crystal, case, theory, remark, electric quadrupole coupling constant C_Q of the O-17 nucleus [MHz]
"In-Ga-Zn oxide (amorphous, 2:3:1 metal atomic ratio)", "O atom (bonded to 3 In and 1 Zn at 2.04 to 2.20 Å), defect-free, quenched sample 7", HSE06 on r²SCAN geometries, "such values missed their lab check; a learned potential made the glass; the sign means little, as η is near 1", -2.08